DFT results

A Zr atom (in C9H24N3Zr; bonded to 3 N, and to 2 O of the surface) of the adsorbed product of the step O-H* + Zr(NEtMe)4 → O-Zr(NEtMe)3* + HNEtMe on hydroxylated hexagonal La2O3(0001) (10.0 OH/nm²) (coverage 0.83 per nm²) was studied in r²SCAN ΔSCF on r²SCAN+rVV10 geometries (remark: its lab check passed, but had no case like this; one of several forms of this termination; the surface is metastable, as it has a lower form; its calibration, in a metal, may not carry over; the product may have lower forms; a little less sure, as it converged slowly; less sure for a transition metal in a compound), where its Zr 3d5/2 core-level binding energy (CLBE, from the surface's pre-adsorption vacuum level, aligned to one measured peak) equals 184.04 eV.

A Zr atom (bonded to 4 N, and to N of the surface) of intact adsorbed Zr(NMe2)4 on Si(100)-(2×1):H,NH2 with one of each on every dimer and all NH2 along the same edge of the row (coverage 0.85 per nm²) was studied in HSE06 ΔSCF on r²SCAN+rVV10 geometries (remark: its lab check passed, but had no case like this; its calibration, in a metal, may not carry over; less sure for a transition metal in a compound), where its Zr 3d5/2 core-level binding energy (CLBE, from the surface's pre-adsorption vacuum level, aligned to one measured peak) equals 184.22 eV.